{"formula": "Ti4Nb3Mo2", "sg": "P-1, No. 2", "case": "(2 1 2) surface plane", "xc": "r2SCAN meta-GGA", "vacuum work function [eV]": 4.5}